Relaxed structures from a DFT study of an adatom of H on free-standing monolayer TiS3

They can include metastable forms and reference structures, such as a clean host or a free molecule. Learned potentials proposed many of the starting structures, and made any amorphous part.

A slab (HS144Ti48, net moment 1 μB), relaxed in rev-vdW-DF2:
193
Lattice="20.3789 0 0 0 19.9702 0 0 0 22" pbc="T T F"
S 13.569 1.501 7.332
S 0.008 1.459 7.376
S 3.4 1.462 7.385
S 6.792 1.464 7.379
S 10.18 1.47 7.369
S 16.981 1.465 7.372
S 0.009 3.517 7.397
S 3.395 3.518 7.391
S 6.789 3.521 7.377
S 10.182 3.528 7.365
S 16.999 3.521 7.367
S 13.579 3.556 7.368
S -0.001 6.452 7.4
S 3.395 6.452 7.399
S 6.792 6.455 7.395
S 10.19 6.46 7.393
S 13.588 6.469 7.387
S 16.985 6.454 7.402
S 0.002 8.508 7.408
S 3.393 8.508 7.403
S 6.79 8.511 7.394
S 10.19 8.516 7.391
S 13.592 8.524 7.401
S 16.99 8.51 7.4
S 3.391 11.444 7.405
S 6.79 11.441 7.4
S 10.19 11.443 7.396
S 13.591 11.444 7.402
S 16.986 11.442 7.413
S 20.376 11.445 7.411
S -0.001 13.501 7.414
S 3.393 13.5 7.409
S 6.791 13.497 7.399
S 10.19 13.499 7.399
S 13.59 13.5 7.403
S 16.986 13.497 7.407
S 0.011 16.43 7.413
S 3.388 16.434 7.403
S 6.791 16.427 7.385
S 10.188 16.428 7.377
S 13.592 16.417 7.39
S 16.989 16.425 7.407
S 0.016 18.488 7.413
S 3.394 18.491 7.411
S 6.798 18.485 7.379
S 10.198 18.485 7.377
S 13.594 18.472 7.377
S 16.99 18.482 7.391
Ti 15.267 2.519 8.849
Ti 1.705 2.486 8.893
Ti 5.101 2.49 8.884
Ti 8.489 2.496 8.877
Ti 11.873 2.507 8.865
Ti 18.692 2.476 8.877
Ti 1.699 7.476 8.905
Ti 5.095 7.48 8.898
Ti 8.491 7.485 8.893
Ti 11.887 7.489 8.892
Ti 15.286 7.485 8.897
Ti 18.684 7.477 8.906
Ti 1.698 12.47 8.912
Ti 5.095 12.469 8.903
Ti 8.491 12.47 8.898
Ti 11.888 12.471 8.899
Ti 15.286 12.472 8.907
Ti 18.681 12.471 8.915
Ti 1.708 17.463 8.921
Ti 5.106 17.458 8.89
Ti 8.493 17.46 8.881
Ti 11.88 17.454 8.881
Ti 15.282 17.456 8.888
Ti 18.693 17.463 8.888
S 15.17 0.014 9.658
S 1.707 0.006 9.791
S 1.698 4.974 9.795
S 5.097 4.982 9.787
S 8.492 4.986 9.78
S 11.886 4.99 9.777
S 15.289 4.986 9.781
S 18.685 4.967 9.793
S 1.697 9.973 9.802
S 5.094 9.974 9.796
S 8.491 9.977 9.792
S 11.889 9.979 9.794
S 15.288 9.977 9.8
S 18.682 9.973 9.805
S 1.696 14.972 9.811
S 5.094 14.967 9.795
S 8.491 14.968 9.786
S 11.888 14.967 9.789
S 15.29 14.975 9.802
S 18.679 14.973 9.814
S 18.696 19.928 9.774
S 5.113 19.96 9.768
S 8.502 19.962 9.764
S 11.882 19.966 9.751
S 13.58 2.495 10.639
S 16.982 2.485 10.644
S -0.002 2.459 10.675
S 3.406 2.485 10.669
S 6.802 2.488 10.661
S 10.193 2.49 10.653
S 0.001 7.467 10.684
S 3.398 7.474 10.68
S 6.795 7.48 10.674
S 10.19 7.482 10.671
S 13.586 7.48 10.672
S 16.983 7.472 10.68
S 0.001 12.468 10.691
S 3.399 12.471 10.685
S 6.794 12.473 10.678
S 10.189 12.473 10.676
S 13.585 12.475 10.68
S 16.98 12.474 10.69
S 3.414 17.464 10.678
S 6.804 17.466 10.667
S 10.195 17.466 10.663
S 13.587 17.468 10.665
S 17.006 17.491 10.702
S 20.364 17.466 10.711
Ti 16.776 0.001 11.306
Ti 3.451 0.008 11.547
Ti 13.525 19.947 11.535
Ti 10.184 19.955 11.548
Ti 0.001 4.964 11.575
Ti 3.403 4.979 11.568
Ti 6.798 4.984 11.562
Ti 10.19 4.986 11.557
Ti 13.584 4.985 11.555
Ti 16.984 4.976 11.57
Ti 0.002 9.966 11.581
Ti 3.399 9.97 11.577
Ti 6.794 9.975 11.572
Ti 10.189 9.976 11.57
Ti 13.585 9.975 11.573
Ti 16.983 9.97 11.581
Ti 0.002 14.957 11.592
Ti 3.402 14.966 11.581
Ti 6.795 14.969 11.569
Ti 10.185 14.968 11.565
Ti 13.578 14.968 11.571
Ti 16.973 14.962 11.589
Ti 0.058 19.905 11.561
Ti 6.816 19.965 11.553
S 18.6 0.862 12.942
S 11.854 1.023 13.039
S 15.229 1.028 12.969
S 1.839 18.898 13.014
S 15.429 18.954 13.009
S 1.662 0.978 13.1
S 5.095 1.026 13.066
S 8.485 1.022 13.054
S 1.715 3.927 13.054
S 18.687 3.925 13.077
S 5.109 3.953 13.066
S 8.502 3.954 13.06
S 11.896 3.954 13.057
S 15.289 3.954 13.071
S 1.692 5.983 13.087
S 5.095 6.009 13.066
S 8.491 6.011 13.063
S 11.885 6.011 13.058
S 15.275 6.01 13.056
S 18.673 5.985 13.075
S 1.704 8.929 13.069
S 5.101 8.945 13.076
S 8.494 8.947 13.071
S 11.888 8.948 13.073
S 15.283 8.946 13.08
S 18.683 8.934 13.078
S 1.698 10.986 13.09
S 5.095 11.002 13.074
S 8.49 11.003 13.072
S 11.885 11.004 13.072
S 15.281 11.002 13.076
S 18.679 10.991 13.088
S 1.712 13.92 13.073
S 5.108 13.941 13.077
S 8.498 13.942 13.07
S 11.888 13.945 13.074
S 15.279 13.942 13.082
S 18.68 13.933 13.09
S 1.688 15.977 13.108
S 5.092 15.998 13.076
S 8.485 15.999 13.067
S 11.873 16.002 13.063
S 15.262 15.999 13.082
S 18.672 15.988 13.088
S 5.157 18.94 13.056
S 8.531 18.935 13.061
S 11.933 18.934 13.075
S 19 18.958 13.747
H 19.941 19.324 14.668

A slab (HS240Ti80, net moment 1 μB), relaxed in r2SCAN+rVV10:
321
Lattice="27.2093 0 0 0 25.0337 0 0 0 22" pbc="T T F"
S 20.39 1.516 7.342
S 0.007 1.476 7.386
S 3.405 1.479 7.395
S 6.805 1.479 7.39
S 10.204 1.48 7.383
S 13.601 1.481 7.379
S 16.995 1.487 7.372
S 23.806 1.483 7.378
S 0.008 3.512 7.405
S 3.4 3.514 7.401
S 6.803 3.515 7.389
S 10.203 3.516 7.384
S 13.6 3.517 7.378
S 16.996 3.524 7.368
S 23.824 3.518 7.375
S 20.399 3.551 7.37
S 0 6.482 7.407
S 3.399 6.483 7.406
S 6.799 6.486 7.4
S 10.202 6.488 7.394
S 13.605 6.49 7.391
S 17.008 6.494 7.391
S 20.411 6.501 7.39
S 23.812 6.486 7.405
S 0.002 8.518 7.413
S 3.398 8.518 7.409
S 6.798 8.521 7.401
S 10.201 8.524 7.396
S 13.604 8.526 7.392
S 17.007 8.529 7.392
S 20.413 8.536 7.403
S 23.816 8.521 7.405
S -0.001 11.49 7.416
S 3.398 11.49 7.413
S 6.799 11.49 7.408
S 10.201 11.492 7.402
S 13.606 11.493 7.401
S 17.009 11.494 7.404
S 20.411 11.495 7.408
S 23.811 11.491 7.415
S 0 13.526 7.419
S 3.398 13.526 7.416
S 6.798 13.526 7.409
S 10.201 13.527 7.403
S 13.605 13.528 7.402
S 17.009 13.529 7.405
S 20.412 13.53 7.413
S 23.812 13.526 7.416
S 3.394 16.497 7.416
S 6.796 16.493 7.408
S 10.2 16.494 7.4
S 13.605 16.493 7.398
S 17.01 16.493 7.402
S 20.414 16.491 7.413
S 23.813 16.494 7.423
S 27.206 16.497 7.424
S -0.002 18.532 7.424
S 3.396 18.532 7.418
S 6.798 18.528 7.406
S 10.201 18.529 7.4
S 13.606 18.529 7.397
S 17.011 18.528 7.402
S 20.413 18.526 7.408
S 23.812 18.528 7.417
S 0.008 21.497 7.426
S 3.392 21.501 7.413
S 6.801 21.495 7.395
S 10.204 21.499 7.387
S 13.605 21.499 7.384
S 17.005 21.495 7.383
S 20.413 21.48 7.398
S 23.816 21.492 7.417
S 0.013 23.534 7.42
S 3.395 23.536 7.42
S 6.803 23.531 7.388
S 10.207 23.535 7.384
S 13.611 23.535 7.382
S 17.015 23.531 7.382
S 20.416 23.514 7.382
S 23.813 23.527 7.398
Ti 1.708 2.493 8.903
Ti 5.112 2.497 8.894
Ti 8.509 2.498 8.888
Ti 11.904 2.498 8.884
Ti 15.298 2.502 8.879
Ti 18.689 2.515 8.869
Ti 22.088 2.526 8.855
Ti 25.518 2.482 8.885
Ti 1.701 7.497 8.912
Ti 5.102 7.5 8.906
Ti 8.504 7.504 8.898
Ti 11.904 7.505 8.894
Ti 15.304 7.508 8.892
Ti 18.706 7.511 8.894
Ti 22.11 7.507 8.901
Ti 25.511 7.498 8.911
Ti 1.701 12.505 8.918
Ti 5.101 12.506 8.913
Ti 8.502 12.508 8.906
Ti 11.904 12.509 8.902
Ti 15.306 12.51 8.903
Ti 18.708 12.51 8.908
Ti 22.109 12.508 8.915
Ti 25.51 12.506 8.919
Ti 1.701 17.514 8.923
Ti 5.102 17.512 8.913
Ti 8.503 17.512 8.904
Ti 11.904 17.513 8.899
Ti 15.305 17.512 8.9
Ti 18.706 17.511 8.907
Ti 22.109 17.512 8.917
Ti 25.509 17.514 8.926
Ti 1.709 22.52 8.931
Ti 5.114 22.514 8.9
Ti 8.509 22.518 8.89
Ti 11.906 22.52 8.886
Ti 15.303 22.518 8.884
Ti 18.697 22.51 8.887
Ti 22.103 22.51 8.896
Ti 25.517 22.524 8.901
S 21.993 0.01 9.669
S 1.709 0.007 9.8
S 1.699 4.987 9.803
S 5.104 4.996 9.795
S 8.505 5 9.788
S 11.905 5 9.782
S 15.305 5.001 9.779
S 18.703 5.005 9.778
S 22.111 4.998 9.785
S 25.511 4.98 9.8
S 1.7 9.999 9.808
S 5.101 10.002 9.804
S 8.502 10.005 9.798
S 11.904 10.006 9.794
S 15.306 10.007 9.794
S 18.708 10.007 9.798
S 22.111 10.003 9.805
S 25.51 9.999 9.809
S 1.699 15.011 9.815
S 5.1 15.01 9.808
S 8.502 15.011 9.801
S 11.904 15.012 9.797
S 15.306 15.012 9.798
S 18.708 15.012 9.805
S 22.11 15.011 9.813
S 25.509 15.011 9.818
S 1.696 20.024 9.823
S 5.1 20.017 9.805
S 8.503 20.017 9.793
S 11.905 20.018 9.787
S 15.306 20.017 9.787
S 18.707 20.016 9.794
S 22.113 20.026 9.812
S 25.506 20.026 9.826
S 5.118 25.025 9.78
S 8.511 25.025 9.778
S 11.909 25.025 9.774
S 15.308 25.026 9.77
S 18.694 25.029 9.758
S 25.519 24.994 9.782
S 17.005 2.497 10.646
S 20.398 2.503 10.634
S 23.805 2.487 10.643
S 3.41 2.492 10.669
S 6.811 2.496 10.661
S 10.209 2.496 10.656
S 13.607 2.495 10.651
S 27.204 2.465 10.676
S 0 7.488 10.681
S 3.402 7.494 10.677
S 6.805 7.5 10.67
S 10.206 7.502 10.665
S 13.606 7.503 10.661
S 17.005 7.504 10.661
S 20.406 7.5 10.665
S 23.808 7.492 10.675
S 0 12.502 10.687
S 3.402 12.504 10.684
S 6.803 12.507 10.678
S 10.204 12.508 10.672
S 13.605 12.509 10.671
S 17.005 12.509 10.674
S 20.407 12.507 10.68
S 23.808 12.504 10.686
S 0 17.514 10.693
S 3.403 17.515 10.686
S 6.805 17.515 10.677
S 10.205 17.515 10.67
S 13.605 17.515 10.667
S 17.005 17.515 10.671
S 20.405 17.517 10.68
S 23.804 17.518 10.691
S 3.417 22.522 10.677
S 6.812 22.523 10.665
S 10.21 22.522 10.658
S 13.61 22.522 10.655
S 17.009 22.521 10.657
S 20.406 22.525 10.662
S 27.193 22.529 10.713
S 23.829 22.556 10.702
Ti 23.603 0.012 11.311
Ti 3.457 0.013 11.547
Ti 13.606 4.999 11.549
Ti 17.002 5 11.548
Ti 20.401 4.999 11.548
Ti 10.218 25.028 11.548
Ti 13.607 25.023 11.544
Ti 16.991 25.016 11.541
Ti 20.342 25.012 11.531
Ti 6.832 0.002 11.553
Ti 0 4.979 11.573
Ti 3.408 4.994 11.567
Ti 6.81 4.999 11.56
Ti 10.209 4.999 11.554
Ti 23.807 4.993 11.566
Ti 0.001 9.995 11.577
Ti 3.403 9.999 11.574
Ti 6.805 10.003 11.568
Ti 10.205 10.004 11.563
Ti 13.605 10.005 11.561
Ti 17.004 10.005 11.564
Ti 20.406 10.003 11.569
Ti 23.809 9.998 11.576
Ti 0.001 15.005 11.585
Ti 3.404 15.008 11.58
Ti 6.805 15.01 11.572
Ti 10.205 15.012 11.566
Ti 13.604 15.012 11.565
Ti 17.003 15.011 11.569
Ti 20.404 15.01 11.576
Ti 23.807 15.007 11.584
Ti 0.001 20.007 11.594
Ti 3.409 20.017 11.581
Ti 6.81 20.02 11.567
Ti 10.207 20.02 11.558
Ti 13.603 20.019 11.555
Ti 16.998 20.016 11.558
Ti 20.396 20.016 11.569
Ti 23.799 20.009 11.59
Ti 0.058 24.972 11.556
S 25.434 0.835 12.96
S 11.908 1.01 13.049
S 15.296 1.009 13.041
S 18.668 1.011 13.032
S 22.046 1.02 12.969
S 15.309 3.978 13.049
S 18.71 3.978 13.048
S 1.837 23.978 13.011
S 11.923 24.008 13.05
S 22.25 24.031 13.007
S 1.66 0.972 13.098
S 5.105 1.018 13.069
S 8.511 1.013 13.059
S 25.512 3.95 13.069
S 1.715 3.956 13.057
S 5.115 3.979 13.064
S 8.513 3.979 13.057
S 11.911 3.979 13.052
S 22.109 3.979 13.064
S 1.694 5.991 13.082
S 5.103 6.014 13.065
S 8.507 6.015 13.061
S 11.908 6.014 13.055
S 15.305 6.014 13.053
S 18.701 6.013 13.052
S 22.096 6.014 13.051
S 25.499 5.988 13.074
S 1.705 8.972 13.071
S 5.107 8.983 13.073
S 8.507 8.985 13.066
S 11.906 8.985 13.063
S 15.304 8.985 13.062
S 18.704 8.983 13.066
S 22.105 8.982 13.074
S 25.509 8.972 13.073
S 1.701 11.008 13.083
S 5.104 11.018 13.072
S 8.505 11.02 13.068
S 11.905 11.021 13.065
S 15.304 11.02 13.065
S 18.705 11.019 13.069
S 22.106 11.018 13.073
S 25.508 11.008 13.083
S 1.704 13.983 13.078
S 5.107 13.992 13.078
S 8.507 13.994 13.071
S 11.905 13.995 13.067
S 15.303 13.994 13.069
S 18.702 13.994 13.075
S 22.104 13.991 13.083
S 25.509 13.983 13.08
S 1.702 16.019 13.089
S 5.105 16.028 13.077
S 8.506 16.03 13.07
S 11.905 16.031 13.066
S 15.303 16.03 13.068
S 18.702 16.029 13.072
S 22.103 16.027 13.08
S 25.507 16.018 13.09
S 1.715 18.986 13.079
S 5.116 19.003 13.075
S 8.513 19.004 13.065
S 11.908 19.004 13.06
S 15.304 19.003 13.062
S 18.701 19.004 13.071
S 22.099 19.003 13.085
S 25.508 18.986 13.089
S 1.69 21.022 13.104
S 5.103 21.038 13.076
S 8.506 21.04 13.064
S 11.904 21.04 13.057
S 15.299 21.039 13.056
S 18.691 21.04 13.059
S 22.085 21.039 13.078
S 25.497 21.02 13.095
S 5.158 24.017 13.05
S 8.533 24.011 13.051
S 15.322 24.007 13.054
S 18.742 24.008 13.07
S 25.826 24.007 13.739
H 26.754 24.362 14.658

A slab (HS144Ti48, charge -1), relaxed in rev-vdW-DF2:
193
Lattice="20.3789 0 0 0 19.9702 0 0 0 22" pbc="T T F"
S 0 1.457 7.597
S 3.405 1.458 7.608
S 6.795 1.459 7.621
S 10.185 1.459 7.621
S 13.575 1.458 7.608
S 16.98 1.457 7.598
S 0.001 3.516 7.594
S 3.404 3.518 7.608
S 6.795 3.517 7.621
S 10.188 3.517 7.62
S 13.579 3.518 7.608
S 16.983 3.515 7.593
S 3.395 6.451 7.615
S 6.793 6.454 7.617
S 10.19 6.454 7.617
S 13.587 6.451 7.615
S 16.984 6.451 7.604
S 20.377 6.451 7.603
S -0.001 8.509 7.604
S 3.397 8.509 7.612
S 6.793 8.511 7.619
S 10.189 8.511 7.619
S 13.585 8.509 7.612
S 16.983 8.509 7.603
S 3.395 11.447 7.623
S 6.792 11.448 7.624
S 10.191 11.448 7.625
S 13.588 11.447 7.623
S 16.985 11.446 7.618
S 20.377 11.446 7.618
S 3.394 13.506 7.626
S 6.792 13.506 7.626
S 10.191 13.506 7.625
S 13.589 13.506 7.626
S 16.986 13.504 7.625
S 20.376 13.504 7.625
S 3.39 16.442 7.633
S 6.789 16.439 7.631
S 10.192 16.439 7.631
S 13.591 16.443 7.633
S 16.983 16.438 7.628
S 20.376 16.438 7.627
S 3.387 18.501 7.637
S 6.79 18.497 7.63
S 10.195 18.497 7.63
S 13.597 18.501 7.638
S 16.989 18.496 7.64
S 20.374 18.497 7.64
Ti 1.696 2.493 9.098
Ti 5.092 2.489 9.12
Ti 8.491 2.489 9.124
Ti 11.89 2.489 9.12
Ti 15.286 2.493 9.098
Ti 18.68 2.49 9.102
Ti 1.688 7.479 9.111
Ti 5.089 7.481 9.118
Ti 8.491 7.481 9.12
Ti 11.893 7.481 9.118
Ti 15.295 7.48 9.111
Ti 18.68 7.477 9.113
Ti 1.691 12.471 9.124
Ti 5.089 12.475 9.126
Ti 8.491 12.476 9.125
Ti 11.894 12.475 9.127
Ti 15.292 12.471 9.125
Ti 18.681 12.47 9.131
Ti 1.688 17.466 9.138
Ti 5.087 17.47 9.133
Ti 8.491 17.469 9.129
Ti 11.895 17.47 9.133
Ti 15.295 17.466 9.138
Ti 18.681 17.462 9.139
S 1.677 0.006 10.036
S 15.305 0.006 10.036
S 18.681 -0.002 10.03
S 1.688 4.984 10.014
S 5.097 4.985 10.012
S 8.491 4.985 10.015
S 11.885 4.986 10.012
S 15.294 4.984 10.014
S 18.68 4.969 9.996
S 1.693 9.972 10.014
S 5.094 9.978 10.014
S 8.491 9.979 10.015
S 11.889 9.978 10.014
S 15.29 9.972 10.014
S 18.681 9.968 10.008
S 1.69 14.966 10.031
S 5.092 14.973 10.023
S 8.491 14.972 10.021
S 11.891 14.973 10.023
S 15.293 14.966 10.031
S 18.681 14.97 10.029
S 5.092 19.965 10.021
S 8.491 19.963 10.021
S 11.891 19.965 10.021
S 0.014 2.502 10.863
S 3.39 2.491 10.887
S 6.791 2.488 10.896
S 10.191 2.488 10.896
S 13.592 2.491 10.887
S 16.968 2.502 10.863
S -0.001 7.473 10.88
S 3.391 7.48 10.889
S 6.791 7.482 10.893
S 10.191 7.482 10.893
S 13.591 7.48 10.889
S 16.983 7.473 10.88
S 0.002 12.462 10.898
S 3.392 12.472 10.901
S 6.792 12.475 10.899
S 10.191 12.475 10.899
S 13.59 12.472 10.901
S 16.981 12.462 10.898
S 0.005 17.457 10.907
S 3.39 17.471 10.909
S 6.791 17.467 10.904
S 10.191 17.467 10.904
S 13.593 17.471 10.909
S 16.978 17.457 10.907
Ti 3.376 0.002 11.79
Ti 13.607 0.002 11.79
Ti 3.373 4.984 11.778
Ti 6.786 4.987 11.787
Ti 10.196 4.987 11.787
Ti 13.609 4.984 11.779
Ti 17.032 4.951 11.83
Ti 20.329 4.951 11.83
Ti 20.358 9.95 11.805
Ti 3.384 9.971 11.786
Ti 6.789 9.977 11.788
Ti 10.193 9.977 11.788
Ti 13.598 9.971 11.787
Ti 17.003 9.95 11.805
Ti 3.385 14.969 11.797
Ti 6.79 14.971 11.795
Ti 10.193 14.971 11.795
Ti 13.597 14.969 11.798
Ti 17.004 14.958 11.828
Ti 20.357 14.958 11.828
Ti 6.787 19.961 11.794
Ti 10.195 19.961 11.794
Ti 17.024 0.068 11.855
Ti 20.337 0.067 11.855
S 18.68 1.362 13.145
S 18.68 18.615 13.135
S 18.68 6.089 13.204
S 18.681 13.826 13.247
S 5.105 1.027 13.288
S 8.491 1.024 13.289
S 11.878 1.027 13.289
S 1.734 1.058 13.308
S 15.248 1.059 13.307
S 18.681 3.762 13.261
S 1.703 3.958 13.308
S 5.089 3.958 13.284
S 8.491 3.959 13.289
S 11.893 3.958 13.284
S 15.279 3.958 13.309
S 1.687 6.012 13.278
S 5.085 6.014 13.284
S 8.491 6.015 13.288
S 11.897 6.014 13.284
S 15.295 6.012 13.278
S 1.703 8.941 13.302
S 5.095 8.945 13.288
S 8.491 8.948 13.289
S 11.887 8.945 13.288
S 15.279 8.941 13.302
S 18.681 8.869 13.279
S 1.69 10.998 13.282
S 5.088 11.002 13.289
S 8.491 11.005 13.29
S 11.894 11.002 13.289
S 15.293 10.998 13.283
S 18.681 10.995 13.285
S 1.702 13.945 13.32
S 5.095 13.941 13.297
S 8.491 13.942 13.296
S 11.888 13.941 13.297
S 15.282 13.946 13.32
S 1.7 16.003 13.296
S 5.094 15.998 13.298
S 8.491 15.999 13.296
S 11.889 15.998 13.298
S 15.283 16.004 13.296
S 5.071 18.941 13.299
S 8.491 18.937 13.301
S 11.911 18.941 13.299
S 1.657 18.974 13.323
S 15.325 18.975 13.324
S 18.681 15.957 13.368
H 18.68 19.094 14.407
